Computed values

formula; symmetry; case; functional; remark; interaction energy of the pair (negative for attraction) [eV]
Ta4BiS7; R-3m; far pair; rVV10; doubtful; -0.118